First-principles data

r²SCAN predicts that orthorhombic Eu2PbCaSe4 (space group Pmmm) has a computed band gap of 0.00 eV.
r²SCAN gives Mg3In (space group R-3m) a magnetic moment of 0.00 μB/atom.